- rhombohedral Co2Ag3 in R-3m, #166: PBE net magnetic moment 0.68 μB per atom
- trigonal Mn2BiCl in P3m1, #156, P = 3 GPa: r2SCAN largest spin moment on one atom 4.193 μB
- orthorhombic LiCuO in Cmme, #67: PBE hole mass (harmonic mean over directions) 0.855 m_e, shear modulus (Hill average) 9.97 GPa, Young's modulus (Hill average) 28.45 GPa, Poisson's ratio (Hill average) 0.426, longitudinal speed of sound in a polycrystal 4.552 km/s, transverse speed of sound in a polycrystal 1.629 km/s
- monoclinic silicon(IV) oxide in C2/c, #15: HSE06@PBE calculated band gap 7.41 eV [experimental value: SiO2 (phase not stated): band gap = 9.0 eV (indirect)]